Calculated properties

## BaNa2O7Pa2 [No. 139]
DFT-r2SCAN results
m_h (∥ ab): 1.1 m_e
hole effective mass along [001]: 8.8 m_e

## C14H6AgN7O3 [Cm]
r²SCAN+rVV10 results
valence-band hole effective mass at an angle of 7° to the reciprocal axis a*: 0.84 m_e

## C11H13FN2O5 [No. 2]
r²SCAN+rVV10 results
hole mass along an axis tilted 8° from [1−10]: 7.3 m_e
hole mass along an axis tilted 11° from [110]: 11 m_e

## O7Pb2Rb2Ti2 [No. 164]
DFT-r2SCAN results
m_h (∥ ab): 1.8 m_e
hole effective mass along [001]: 1.2 m_e